Computed values

[PBE] orthorhombic Co1 Fe1 Ni1 Pd1 (Pmmm, orthorhombic): average volume per atom = 12.4 Å³/atom
[SevenNet-l3i5 (machine-learned potential)] orthorhombic O13 Pb4 Sb2 Sn2 (Imm2, orthorhombic): average volume per atom = 14.8 Å³/atom